formula; symmetry; case; functional; remark; result
K2LiCrF6; Fm-3m; platinum-for-chromium substitution (Pt_{Cr}), 1 in 4; DFT-r2SCAN; -; "lattice constant a 7.989 Å; mean distance from the doped site to its 6 nearest neighbours 2.059 Å; change in volume per atom 2.408 %"
CdZnS2(010) surface; Cm; 5.9 Å film; HISS; -; electron affinity 3.4 eV
WMo3C4; Pmn21; neutral molybdenum vacancy (V_{Mo}) (site 3 of 3), 32-atom cell, from the pure elements; r2SCAN+SOC; doubtful: it includes the strain energy of another functional's geometry; formation energy 5.9 eV
CdYCu; P-62m; -; HSEsol; -; density of states within about 0.4 eV of the Fermi level 0.564 states/eV per atom